Calculated properties

Ru (space group P63/mmc), Ni-O pair (Ni on Ru's site and interstitial O), 96-site supercell, 1.75 Å apart, sharing no host neighbours, O beside 3 Ru; r²SCAN; change in the relaxation volume on pairing -1.5 Å³; largest displacement of a host atom 0.18 Å; Bader charge of Ni 0.23 e; shortest Ni-Ru distance 2.43 Å; displacement of Ni off the lattice site 0.39 Å; Bader charge of O -0.94 e